reaction NiCp2* → Ni(Cp)* + (Cp)* on Ni/Si-terminated NiSi(111) precovered with 5.2 CH3 per nm², lateral cell area: 1.54 nm² | harmonic transition-state theory on r²SCAN+rVV10//rev-vdW-DF2 (remark: the same calculation in rev-vdW-DF2 missed its lab check on clean surfaces' barriers; a lower path, on which other bonds change too, may exist; DFT didn't follow the whole path; the saddle is mainly another motion than the bond's breaking; may be too fast, as any rise to the separated fragments isn't counted) | log10 of the forward rate constant in s⁻¹ (200 °C): -5.3 | log10 of the forward rate constant in s⁻¹ (300 °C): -2.1 | log10 of the forward rate constant in s⁻¹ (400 °C): 0.2 | log10 of the reaction probability per collision from the gas (300 °C, if the layer doesn't block it): -18.6
low quartz (silicon dioxide), complex formed by hydrogen at an interstitial site and a substitutional sulfur impurity at the oxygen site, spin magnetic moments of 1 and 0 μB in charge states 0 and -1, respectively, metastable in charge state -1 | hybrid DFT (HSE06) (remark: one charge is never the lowest (negative U); the carrier moves to other atoms on the way, and a lower barrier may exist; one vibration describes it poorly; such barriers missed their lab check, and real ones can be far lower) | Marcus capture barrier (hole capture at charge -1): 0.48 eV
ordered Hf₀.₅Zr₀.₅O₂ (Pc, No. 7), complex formed by a substitutional tungsten impurity at the hafnium site and a substitutional magnesium impurity at the hafnium site, polar orthorhombic phase, Hf and Zr in alternate (001) planes, charge -1, spin 1/2, about C1 symmetry, nucleus: Hf with 7 O at 2.03 to 2.26 Å, 3.81 Å from the atom with the most spin | PBEsol on HSE06 geometries | net spin on the atom (in its Voronoi cell): 0.004 electrons
nitrided SiO₂ on Si₀.₇₅Ge₀.₂₅(110) with the in-plane lattice constant of Si, Si atom (bonded to 1 O at 1.62 Å, 1 N at 1.75 Å and 2 Si at 2.30 to 2.39 Å; 1.8 Å from the defect's centre; 0.8 Å into the Si0.75Ge0.25 from the interface) at an N dangling bond (backed by two Si) (charge 0; spin moment 1 μB; 0.2 Å into the Si0.75Ge0.25 from the interface) in a stack | PBEsol ΔSCF on HSE06 geometries (remark: atoms' shifts narrowly missed their lab check; one small model of the interface; the defect has rebonded away from its first site; the frozen core made Si's shifts 12% too large in test molecules) | initial-state part of the Si 2p shift (relative to the mean line inside the Si0.75Ge0.25 without the defect): 0.58 eV | final-state (screening) part of the Si 2p shift (relative to the mean line inside the Si0.75Ge0.25 without the defect): 0.61 eV
NH₂/NH-terminated β-Si₃N₄(0001) (6.0 NH₂ nm⁻², 6.0 NH nm⁻²), band of the scissor of NH2 bonded to Hf (mixed with the scissor of NH2 bonded to Hf and Si; 2 modes per cell) at the reacting site after the step N-HfCl(NH2)2* + NH3 → N-Hf(NH2)3* + HCl (earlier: HfCl4 binds at N-H and loses Cl as HCl, then NH3 replaces the grafted group's Cl with NH2, releasing HCl (twice)), A_cell = 1.5 nm² | DFT-PBEsol (remark: not checked against measurements; the product may have lower forms; rough, from few k-points) | infrared intensity (per cell, summed over both in-plane directions): 77 km/mol
a 2-atom In cluster on 4H-SiC(0001), with one H on each top Si atom, lowest form found, unreacted with the surface | r²SCAN+rVV10 (remark: this method missed its lab check) | binding energy per atom against isolated adatoms (positive if bound): 0.62 eV | energy to detach one atom as an isolated adatom: 1.23 eV | binding energy per atom against free atoms (positive if bound): 0.97 eV
1T-PtSe₂-monolayer-supported Au3 cluster, unreacted with the surface | rev-vdW-DF2 (remark: the same calculation in r2SCAN+rVV10 missed its lab check) | energy of the heaped or upright form less the flat-lying form: -0.53 eV
amorphous GaZnO_x (Ga/Zn = 2/1), O atom (bonded to 3 Ga; 3.44 Å from the defect) at an O vacancy holding one H (charge +1; as H on metal; the missing O was bonded to 2 Ga and 2 Zn; nearest metals Zn at 1.9 Å, Ga at 1.9 Å, Zn at 2.4 Å, Ga at 2.4 Å and Zn at 3.4 Å) | DFT (r2SCAN) (remark: such values missed their lab check; a learned potential made the glass) | quadrupole coupling C_Q of ¹⁷O: 5.19 MHz | field-gradient asymmetry η: 0.53